the copper aluminum tin selenide CuAlSnSe₄ [I-4, No. 82] was studied in mBJ, where its strong-absorption edge at α = 10 × 10⁴ cm⁻¹ equals 1.724 eV, its R at 589 nm equals 22.06 %, its refractive index at a wavelength of 589 nm equals 2.590, its 589 nm extinction coefficient equals 0.636, its refractive index at a wavelength of 193 nm equals 2.290 and its 193 nm extinction coefficient equals 1.901.
YScC₃N₆ [Cm, No. 8] was studied in LAK, where its strong-absorption edge at α = 10 × 10⁴ cm⁻¹ equals 3.564 eV, its R at 589 nm equals 16.27 %, its refractive index at a wavelength of 589 nm equals 2.352, its 589 nm extinction coefficient equals 0.000, its refractive index at a wavelength of 193 nm equals 1.868 and its 193 nm extinction coefficient equals 1.048.
the titanium platinum oxide TiPtO₄ [C2/m, No. 12] was studied in rev-vdW-DF2, where its strong-absorption edge at α = 10 × 10⁴ cm⁻¹ equals 2.183 eV, its R at 589 nm equals 28.65 %, its refractive index at a wavelength of 589 nm equals 3.250, its 589 nm extinction coefficient equals 0.399, its refractive index at a wavelength of 193 nm equals 1.777 and its 193 nm extinction coefficient equals 2.034.
Within PBEsol, Th4N2Sb2SO [C222] is found to have a strong-absorption edge at α = 10 × 10⁴ cm⁻¹ of 0.868 eV, a R at 589 nm of 41.56 %, a refractive index at a wavelength of 589 nm of 4.139, a 589 nm extinction coefficient of 1.385, a refractive index at a wavelength of 193 nm of 1.535 and a 193 nm extinction coefficient of 1.820.
LaYbH₂O₄ [Pm, No. 6] ((100) in-plane biaxial strain of -2.4%) was studied in HSE06, where its strong-absorption edge at α = 10 × 10⁴ cm⁻¹ equals 6.639 eV, its R at 589 nm equals 8.657 %, its refractive index at a wavelength of 589 nm equals 1.834, its 589 nm extinction coefficient equals 0.000, its refractive index at a wavelength of 193 nm equals 2.249 and its 193 nm extinction coefficient equals 0.078.
Within PBEsol, the magnesium indium oxide Mg₂In₂O₅ [P6₃/mmc, No. 194] is found to have a strong-absorption edge at α = 10 × 10⁴ cm⁻¹ of 2.950 eV, a R at 589 nm of 14.96 %, a refractive index at a wavelength of 589 nm of 2.245, a 589 nm extinction coefficient of 0.171, a refractive index at a wavelength of 193 nm of 1.975 and a 193 nm extinction coefficient of 0.820.
Within MGGAC, As₄Se₂S₃ [C2/c, No. 15] (-3.6% axial strain in the [100] direction) is found to have a strong-absorption edge at α = 10 × 10⁴ cm⁻¹ of 2.314 eV, a R at 589 nm of 30.01 %, a refractive index at a wavelength of 589 nm of 3.377, a refractive index at a wavelength of 193 nm of 2.102 and a 193 nm extinction coefficient of 1.771.
Within TASK, InSe [Pnnm] is found to have a strong-absorption edge at α = 10 × 10⁴ cm⁻¹ of 2.278 eV, a R at 589 nm of 33.61 %, a refractive index at a wavelength of 589 nm of 3.747, a 589 nm extinction coefficient of 0.202, a refractive index at a wavelength of 193 nm of 1.891 and a 193 nm extinction coefficient of 1.861.